Simulation summary

Within r2SCAN+rVV10, Cs2C14Te3 (P1, No. 1) is found to have a bulk elastic modulus of 56 GPa.